Computed values

Q: What does DFT-r2SCAN give for an O atom (of a hydroxyl; neighbours Ga at 1.85 Å (which has 4 O), Zn at 1.99 Å (4 O); H at 0.975 Å; 0.98 Å from the defect) at an O vacancy holding two H (charge +2; as one H on metal and a hydroxyl; the missing O was bonded to 1 In, 1 Ga and 2 Zn; nearest metals Ga at 1.8 Å, In at 2.1 Å, Zn at 2.4 Å, Zn at 2.5 Å and In at 3.5 Å) in InGaZnO4 (amorphous, quench rate = 270 K/ps) (remark: such values missed their lab check; a learned potential made the glass)?
A: The ¹⁷O quadrupole coupling constant (C_Q) is -6.17 MHz and the η (EFG) is 0.49.